First-principles data

Crystal, Symmetry, Case, Functional, Remark, Result
ScAl7N8, Cm, "Pt on Sc's site, an ordered alloy", DD-RSH-CAM, -, FWHM at room temperature of the luminescence from hole capture by a centre of charge -1 0.58 eV
Si(110) surface with each topmost Si atom bonded to one H atom, -, "etch step (*Si)(*SiH)2SiH + NF2(g) → (*Si)(*SiH)2Si• + NHF2(g) (NF2• taking H), periodic slab with a lateral area of 1.25 nm²", transition-state theory on HSE06-D3(BJ)//r2SCAN+rVV10 with a ωB97M-V cluster correction, r2SCAN+rVV10 missed its lab check on barriers; semilocal DFT tends to lower or remove radicals' barriers, log10 of the reaction rate per free site in s⁻¹ from the gas phase at 1 Torr and 25 °C -7.3; log10 of the reaction rate per free site in s⁻¹ from the gas phase at 1 Torr and 250 °C -3.0; log10 of the reaction rate per free site in s⁻¹ from the gas phase at 1 Torr and 600 °C -0.5; log10(k/s⁻¹) for barrier crossing from the adsorbed state at 25 °C 1.1
the aqueous cleavage of the B-O bond of B(OH)2-OSi(OH)3 (a cluster model of borosilicate glass) by HF, -, "1 further explicit water, etchant at 1 mol/L, associative path", DLPNO-CCSD(T)/CBS//B3LYP-D4 plus ωB97M-V/SMD solvation, "this method missed its lab check; in ωB97M-V/SMD it lies below a neighboring minimum, so is no barrier from that side", ΔG(isolated reactants → B–O cleavage TS4) at 25 °C 43.2 kJ mol⁻¹
α-cristobalite SiO2(101) with 4.9 single silanols per nm², -, "band of the Si-O stretch of O bonded to Hf and Si (mixed with the Hf-O stretch of O bonded to Hf and Si; one mode per cell) at the reacting site before the step O-HfCl3* + O → O-HfOCl2* + Cl (earlier: HfCl4 binds at O-H and loses Cl as HCl), 1.6 nm² cell", DFT-PBEsol, "not checked against measurements; rough, from few k-points", IR band intensity per simulation cell (sum over both field directions parallel to the surface) 260 km/mol
β-Si3N4(0001) with 6.0 NH2 and 6.0 NH per nm², -, "reaction N-SiHCl2* + NH2 → N-SiHCl(NH2)* + Cl (ligand's substitution by a radical; following N-H* + SiHCl3 → N-SiHCl2* + HCl; the grafted Si is bonded to one NH of the surface), 1.50 nm² cell", r2SCAN+rVV10, -, "d_Si-N (new bond, final state) 1.71 Å"
gas-phase dissociative electron attachment e⁻ + RhCp(vtms) → RhCp⁻ + SiMe3(vinyl), -, vtms: vinyltrimethylsilane, ωB97M-V//ωB97X-D3(BJ), not checked against measurements, 0 K thermochemical threshold energy 1.60 eV
third transition state in the aqueous cleavage of the B-N bond of B(NH2)(OH)-NHB(NH2)2 (a cluster model of boron nitride) by HF, -, "3 further explicit waters, etchant at 1 mol/L, associative path; at this point: H transfer", B3LYP-D4/C-PCM, -, d(B–N) for the bond to the leaving group 1.625 Å; magnitude of the imaginary vibrational frequency 991 cm^-1
m-HfO2, -, Mo at an interstitial site, r2SCAN with HSE06 band edges, a lower state may be missing, minimum stable charge state -2 e
gaseous TiCl3(NSi2H6), -, name: trichloro(disilylamido)titanium, CCSD(T)//ωB97X-D3(BJ), not checked against measurements; a large triples correction, adiabatic electron affinity (AEA) 2.40 eV; first VDE of the corresponding monoanion 2.90 eV
CHCHCHCHCHCH on Pt(111), -, -, rev-vdW-DF2, -, shortest C–Pt bond length between adsorbate and surface 2.05 Å; longest C-C bond length in the adsorbate 1.47 Å
amorphous indium gallium zinc oxide with an atomic ratio of In:Ga:Zn = 2:1:3, -, "Zn atom (bonded to 4 O; to 5 O without the defect; 3.91 Å from the defect) at an O vacancy holding two H (charge 0; as two H on metals; the missing O was bonded to 1 Ga and 3 Zn; nearest metals Zn at 1.9 Å, Zn at 2.0 Å, Zn at 2.5 Å, Ga at 3.2 Å and Zn at 3.3 Å)", DFT-r2SCAN, not checked against measurements; a learned potential made the glass; with the core hole its sign may differ, initial-state Zn 1s binding energy relative to the average for zinc in the defect-free film -0.01 eV; initial-state Zn 1s core-level binding energy shift relative to the same atom in the defect-free structure 0.27 eV
"SrO-terminated (001) face of tetragonal SrTiO3, bare to begin with, after each of 9.9 O per nm² is replaced by 2 F", -, lateral cell area of 1.21 nm², r2SCAN+rVV10, "a rebuilt layer, which a real surface needn't reach", "change in vacuum level on surface modification, aligned to the potential in the slab interior 1.62 eV"
amorphous In-Ga-Zn oxide (In:Ga:Zn = 2:3:1), -, "O atom (bonded to 2 In and 1 Ga; 2.92 Å from the defect) at an O vacancy (charge 0; the missing O was bonded to 1 In, 2 Ga and 1 Zn; nearest metals In at 1.6 Å, Ga at 1.7 Å, Ga at 2.3 Å, Zn at 2.8 Å and Ga at 3.4 Å)", LAK on r2SCAN geometries, such values missed their lab check; a learned potential made the glass, ¹⁷O quadrupole coupling constant (C_Q) 3.94 MHz
decomposition of TaCl5* to TaCl4* + Cl* over aluminum-terminated Al3Ta(110) with preadsorbed tantalum (17.9 atoms/nm²), -, simulation cell of 1.4 nm² in the surface plane, harmonic transition-state theory on rev-vdW-DF2, "this method missed its lab check on clean surfaces' barriers; an adsorbed state may be short-lived; it may split as it lands; may be too fast, as any rise to the separated fragments isn't counted; further bonds break past the saddle", log10 k_fwd (s⁻¹) at 200 °C 12.3; log10 k_fwd (s⁻¹) at 300 °C 12.4; log10 k_fwd (s⁻¹) at 400 °C 12.4
a (111) superlattice of rock-salt SrO and BaO, -, "2 and 2 cation planes in turn, stress-free", HSE06 on r2SCAN+rVV10 geometries, not checked against measurements, mixing enthalpy at 0 K relative to 0.5 rock-salt SrO + 0.5 rock-salt BaO 46.2 meV per formula unit
"chlorinated alpha-Al2O3(0001), terminal Cl at 5.1 per nm² and bridging OH at 5.1 per nm²", -, "reaction O-H* + AlCl3 → O-AlCl2* + HCl (first ligand exchange), periodic cell with a 1.37 nm² cross section", transition-state theory on rev-vdW-DF2//r2SCAN+rVV10, r2SCAN+rVV10 missed its lab check on barriers; a higher saddle may lie on the way, log10(k/s⁻¹) from the adsorbed state at 300 °C -2.6; log10(k/s⁻¹) from the adsorbed state at 400 °C -0.5
Re_3/AlN(10-10) (clean surface), -, non-reacted adsorption configuration, r2SCAN+rVV10, this method missed its lab check, energy of the heaped or upright form relative to the flat-lying form 0.58 eV
Ge(110) surface with each topmost Ge atom bonded to one H atom, -, "etch step (*Ge)Ge(OH)3 + H2O(g) + NH3(g) → *GeH + Ge(OH)4(g) + NH3(g) (H2O breaking the last Ge-Ge back bond, with NH3 as the proton's relay; once the site has reacted with 2 H2O), periodic slab with a lateral area of 1.36 nm²", HSE06-D3(BJ)//r2SCAN+rVV10, r2SCAN+rVV10 missed its lab check on barriers; may include the relief of strain in an etched pit, reverse activation energy from an intermediate 1.35 eV
Fe_2/MgO(100) (clean surface), -, "most stable structure located, not reacted with the substrate", DFT-PBEsol, the same calculation in r2SCAN+rVV10 missed its lab check, energy gain per atom on clustering of isolated adatoms (positive if clustering is favourable) 0.90 eV; E_detach (one atom to an isolated adatom) 1.79 eV; per-atom energy with the bulk metal as zero 3.09 eV; average energy per atom needed to remove all atoms of the cluster from the surface to vacuum as free atoms 2.57 eV
reaction Rh(cod)(Cp)* → Rh(cyclo[CCH2CH2CHCHCH2CH2CH])(Cp)* + H* on Rh(100), -, "cod: 1,5-cyclooctadiene", harmonic transition-state theory on RPBE//rev-vdW-DF2, "an adsorbate's ring lies on the surface, and has nearly left its metal; only an estimate, as no saddle converged", log10 of the reverse reaction rate per site in s⁻¹ at unit coverages and 300 °C -2.0
"gallium zinc oxide (amorphous, 1 Ga per 1 Zn)", -, "O atom (bonded to 2 Ga and 1 Zn; 2.50 Å from the defect) at interstitial H (charge +1; as a hydroxyl; nearest metals Ga at 2.3 Å, Zn at 2.4 Å, Zn at 2.5 Å, Ga at 2.7 Å and Ga at 2.8 Å)", DFT-r2SCAN, such values missed their lab check; a learned potential made the glass, ¹⁷O quadrupole coupling constant (C_Q) 4.45 MHz; η (EFG) 0.75
vacuum-separated ZrO2 (001) slab containing 6 cation planes and constructed from the non-centrosymmetric orthorhombic structure (space group Pca2_1), -, "polar direction c, 1×2 lateral cell, positive face capped with 2 OH⁻ and negative face with 2 H⁺, 2 Sm atoms on the Zr sublattice and 1 vacant O site per 53 Å² cell, dopants confined to the outermost cation layer of the negative-polarity face", r2SCAN+rVV10, not checked against measurements; sensitive to the arrangement of H; the k-mesh can miss a band edge; 4f levels left out, ionization energy (IE) of the surface toward which the polarization points 6.67 eV; IP on the negative side of the polarization 5.84 eV; EA (positive polar face) 2.66 eV; P− surface electron affinity 1.82 eV; theoretical band-gap energy (counting any surface states) 4.0 eV
C1 Si1, P6_3mc, "Li interstitial at the C-core 90° basal Shockley partial dislocation, 4H polytype, Burgers vector 1/3⟨1-100⟩, line along ⟨11-20⟩, glide plane (0001), core structure: glide set, with the double-period reconstruction, one defect per 12.3 Å of line", HSE06 on r2SCAN geometries, not checked against measurements, "lowest-formation-energy charge state in the dislocation core, E_F at midgap 1 e; ground-state charge of the defect in bulk material away from the dislocation, E_F at the middle of the band gap 1 e; Fermi level above the bulk VBM at which the defect at the core changes between charge states +1 and -1 2.60 eV"
Al1 Sc1, Pm-3m, "La atom occupying a Sc lattice site, element-rich limits at μ_i = μ_i(pure element) or where a vacancy formation energy reaches zero, other compounds neglected", PBEsol on r2SCAN geometries, not checked against measurements; may not be converged with the cell's size, dissolution energy of La from bulk La (Sc-rich) 0.90 eV; dissolution energy of La from bulk La (Al-rich) -0.04 eV